Zn 6-mer on Si(111) with a complete CH3 termination of one CH3 on every top Si atom (energetically best mounded or standing shape) was studied in r²SCAN+rVV10 (remark: may include a change of the surface itself), where its shortest Zn-Zn distance within the cluster equals 2.54 Å, its shortest distance to a surface H atom equals 2.84 Å, its net Bader charge on the cluster equals 0.07 e, its net Hirshfeld spin moment on the cluster equals 0.0 μB and its adhesion energy against the free cluster frozen in this shape (positive if bound) equals 0.60 eV.
Within r²SCAN+rVV10, a cluster of 6 zinc atoms on hydroxylated monoclinic HfO2(-111) with terminal and bridging OH densities of 2.3 and 2.3 per nm² (energetically best mounded or standing shape) is found to have a shortest Zn-Zn distance within the cluster of 2.47 Å, a shortest distance to a surface O atom of 2.04 Å, a net Bader charge on the cluster of 0.29 e, a net Hirshfeld spin moment on the cluster of 0.0 μB and an adhesion energy against the free cluster frozen in this shape (positive if bound) of 2.40 eV.
Zn 2-mer on clean Ge(100) reconstructed p(2×2) with buckled dimers (most favorable lying-down configuration) was studied in r²SCAN+rVV10 (remark: may include a change of the surface itself), where its shortest Zn-Zn distance within the cluster equals 2.39 Å, its shortest distance to a surface Ge atom equals 2.42 Å, its net Bader charge on the cluster equals 0.50 e, its net Hirshfeld spin moment on the cluster equals 0.0 μB and its adhesion energy against the free cluster frozen in this shape (positive if bound) equals 2.90 eV.